Computed values

We ran WC on the lithium copper tantalum sulfide LiCu2TaS4 (P-42m, #111) and found that its average electron effective mass is 1.08 m_e. We ran revTPSS on Sn2TeS6 (P-31m, #162) and found that its average electron effective mass is 0.59 m_e. When HfSeH2 (R-3m, #166) is calculated with PBEsol, the average electron effective mass is 0.45 m_e. When ZnSrOTe (Cmc21, #36) is calculated with r2SCAN+rVV10, the average electron effective mass is 0.22 m_e. We ran HSE06 on Ta2BaSe5S (Cm, #8) and found that its average electron effective mass is 0.81 m_e. We ran N12 on a sheet of V2O5 (P21/c) (2 layers) and found that its average electron effective mass is 1.06 m_e. We ran r2SCAN on spinel Mg2GeO4 and found that its average electron effective mass is 0.35 m_e. We ran N12 on the francium copper silver antimonide Fr3Cu2AgSb2 (C2/m, #12) (remark: doubtful) and found that its average electron effective mass is 0.20 m_e. We ran HSE06 on ZrBi3Ag2NaS8 (C2/m, #12) and found that its average electron effective mass is 0.25 m_e. When the rubidium zinc iodide RbZnI3 (C2/m, #12) is calculated with r2SCAN+D3(BJ)+SOC, the average electron effective mass is 0.39 m_e. When Rb2KTa3O9 (P3m1) is calculated with r2SCAN, the average electron effective mass is 0.53 m_e. When the magnesium mercury zinc telluride MgHg2Zn2Te5 (R3m, #160) is calculated with r2SCAN+SOC, the average electron effective mass is 0.05 m_e. When CsRb3Br4F4 (Amm2) is calculated with PBEsol, the average electron effective mass is 1.07 m_e. We ran HISS on Hf5S7Se3 (Cm, #8) (remark: doubtful) and found that its average electron effective mass is 0.58 m_e. We ran rev-vdW-DF2 on KLi2As (R-3m) and found that its average electron effective mass is 0.16 m_e. We ran r2SCAN on Cu4SiGeSe6 (Cm, #8) (remark: doubtful) and found that its average electron effective mass is 0.09 m_e.